First-principles data

DFT-r2SCAN predicts that orthorhombic Pt6MgSc5 (Immm) has a plasma frequency of 5.76 eV, a vF,rms of 6.64 ×10⁵ m/s, a ρλ of 10.4 ×10⁻¹⁶ Ω m², a lowest plasma frequency ωp of 5.34 eV, a ħω_p (max) of 6.52 eV and a ρλ product along the best axis of 8.62 ×10⁻¹⁶ Ω m².
r²SCAN+U gives Pb2VO(AsO4)2 (P21/c) a m*_DOS (electrons) of 5.3 m_0, a CB effective density of states at 300 K of 3e+20 cm^-3, an energy distance to the next-lowest conduction band with the same spin orientation of 0.00 eV, an energy offset to the CBM of the other spin channel of 0.77 eV, an effective mass of holes of 3.3 m_0 and a mdh* of 2.4 m_0.
DFT-r2SCAN gives tetragonal GaNi12Fe3 (P4/mmm) a g(EF) of 0.53 per eV per atom.
DFT-r2SCAN gives ScPuSe2 (R-3m) a width of the hyperbolic frequency range of 0.00 eV and a mean imaginary part of the interband dielectric function from 800 to 2500 nm of 22.
DFT-r2SCAN predicts that V6SnSb (Pm-3) has a number of 3d electrons per vanadium atom in filled states of 4.1, a band center ε_3d − EF of occupied V states of -1.32 eV, a number of 5s electrons per tin atom in filled states of 1.3, a band center ε_5s − EF of occupied Sn states of -8.54 eV, a number of 5p electrons per tin atom in filled states of 3.2 and a band center ε_5p − EF of occupied Sn states of -3.29 eV.
r²SCAN+U predicts that triclinic VTi2AlO6 (P1) has an abs(CQ) for V of 0.533 MHz and a highest zero-field quadrupole resonance frequency of the V nuclei of 0.113 MHz.
DFT-r2SCAN predicts that CrCo2Zn (P4/mmm) has a worst-axis ρ0λ of 20.1 ×10⁻¹⁶ Ω m².
r²SCAN+rVV10 gives trigonal NpKCl6 (P-31c) a computed bandgap of 1.07 eV.
DFT-r2SCAN predicts that monoclinic Sn5Co4 (P2_1/m) has a mean atoms-in-molecules (AIM) basin volume for Co of 14.5 Å³ and a mean atoms-in-molecules (AIM) basin volume for Sn of 20.5 Å³.
DFT-r2SCAN predicts that tetragonal CoFe4Si (P4/mmm) has a g(EF) of 0.52 per eV per atom.
DFT-r2SCAN predicts that La2RhZn4Ga3 (P-4m2) has a La 5d partial density of states at the Fermi level per eV per La atom of 0.64, a La 4f partial density of states at the Fermi level per eV per La atom of 0.085, a Rh 4d partial density of states at the Fermi level per eV per Rh atom of 0.71, a Zn 3d partial density of states at the Fermi level per eV per Zn atom of 0.014, a Ga 4s partial density of states at the Fermi level per eV per Ga atom of 0.037 and a Ga 4p partial density of states at the Fermi level per eV per Ga atom of 0.39.
DFT-r2SCAN predicts that rhombohedral PdCoFe6 (R-3m) has an electric field gradient Vzz at Co of 0.50 ×10²¹ V/m², an electric field gradient asymmetry η at the cobalt nucleus of 0.00, an abs(CQ) for Co of 5.04 MHz, a highest zero-field quadrupole resonance frequency of the Co nuclei of 1.08 MHz, an electric field gradient Vzz at Pd of -0.91 ×10²¹ V/m² and an electric field gradient asymmetry η at the palladium nucleus of 0.00.
DFT-r2SCAN gives tetragonal Mn4VTa3 (P4/mmm) a spectral reflectance R(λ) at 450 nm of 55 %, a spectral reflectance R(λ) at 550 nm of 55 %, a spectral reflectance R(λ) at 633 nm of 55 % and a spectral reflectance R(λ) at 650 nm of 55 %.
DFT-HSE06 predicts that Li4CuNBr2 (Immm) has a computed smallest direct band-gap energy Eg,dir of 2.43 eV and a bandgap calculated with spin–orbit coupling (SOC) of 2.40 eV.
DFT-r2SCAN gives orthorhombic Pb3Cd3Th2 (Pmmm) an ε′(633 nm) of -8.6 and an Im(ε) at 633 nm of 17.
r²SCAN+rVV10 shifted to the HSE06 gap gives monoclinic CaBaGeS4 (P2_1/m) a long-wavelength refractive index of 2.22, an electronic contribution to the dielectric constant of 4.92, a RI at 589 nm of 2.31, a static electronic birefringence of 0.046, a double refraction for 589 nm light of 0.045 and an Abbe number Vd of 20.
r²SCAN+rVV10 predicts that monoclinic Pu2CdTl3S6 (C2/m) has an energy offset ΔE to the next same-spin valence band of 0.00 eV.
DFT-r2SCAN predicts that monoclinic Zn3AgMg (P2_1/m) has an Ag 4d partial density of states at the Fermi level per eV per Ag atom of 0.036 and a Zn 3d partial density of states at the Fermi level per eV per Zn atom of 0.006.
DFT-r2SCAN predicts that monoclinic Zn3PtZr (P2_1/m) has a width of the hyperbolic frequency range of 0.00 eV and a mean imaginary part of the interband dielectric function from 800 to 2500 nm of 34.
r²SCAN with spin–orbit coupling gives orthorhombic KSbClF3 (Pbca) a spin splitting ΔEVB of 0.00 meV, a linear-in-k valence-band spin-splitting parameter of 0.00 eV Å, a conduction-electron spin splitting of 0.00 meV and a spin-splitting strength α in the conduction band of 0.00 eV Å.
DFT-r2SCAN predicts that monoclinic VAs2 (C2/m) has an abs. cross section per particle volume (small sphere in water, 400–700 nm) of 6.7 μm²/μm³ and an abs. cross section per particle volume (small sphere in water, 700–1350 nm) of 2.5 μm²/μm³.
DFT-r2SCAN gives tetragonal Mn5MoV4 (P4/mmm) a modulus of elasticity in shear of 72.7 GPa, a Young's modulus (Y) of 174 GPa, a ν of 0.20, a D_calc of 7.14 g/cc, a bulk modulus of 96.5 GPa and a universal anisotropy index A^U of 0.08.
r²SCAN+rVV10 gives antiperovskite Rb3OBr a ΔE(VB1–VB2) of 0.00 eV.
DFT-r2SCAN gives ZrCuSiAs-type MnLaAsO a K/G of 1.71, a longitudinal sound velocity of 4.61 km s⁻¹, a shear-wave speed cs of 2.64 km s⁻¹, a mean sound velocity vm of 2.93 km s⁻¹, a θD of 326 K and a κ_min of 0.77 W/m-K.